Simulation summary

| Compound | Symmetry | observed | Functional | Result |
|---|---|---|---|---|
| CsSiTe3 | Cc | CsSiTe3 (monoclinic): density = 4.74 g/cm³ (calculated from X-ray cell) | r2SCAN+rVV10 | density 4.74 g/cm³; energy above competing phases -19 meV/atom; cohesive energy 3.20 eV/atom |
| U2Sr2Rb2O9 | P-3m1 | - | r2SCANh | energy of formation -3.11 eV/atom |
| AgNaBr2 | R-3m | - | PBE | net moment 0.00 μB/atom |
| GaNiBi2O6 | P4mm | - | r2SCAN+U | calculated band gap 0.00 eV |